First-principles data

crystal, system, functional, remark, desorption energy of the gaseous product [eV]
"hydroxylated α-cristobalite SiO2(101) (4.9 OH/nm², single silanols)", "etch step (*NH)(*O)2SiF + HF(g) + NH3(g) → (*NH)(*O)SiF2 + *OH + NH3(g) (HF breaking the Si-O back bond, with NH3 as the proton's relay; NH in place of one of the site's O neighbours), in-plane cell area of 1.63 nm²", rev-vdW-DF2//r²SCAN+rVV10, not checked against measurements; a better way to the gas may need less, 0.57